Calculations on the band of the bend of OH bonded to Al and Si (one mode per cell) at the reacting site after the step O-SiMe3* + AlCl3 → O-AlCl2* + SiMe3Cl (earlier: SiMe3(NMe2) binds at O-H and loses NMe2 as HNMe2) on hydroxylated α-cristobalite SiO<sub>2</sub>(101) (single silanols, 4.9 OH/nm²) (lateral cell size 1.6 nm²) with r²SCAN+rVV10 (remark: such values missed their lab check in r2SCAN+rVV10; the product may have lower forms) yield a harmonic normal-mode frequency of 1262 cm-1 and a harmonic frequency with H replaced by D of 953 cm-1.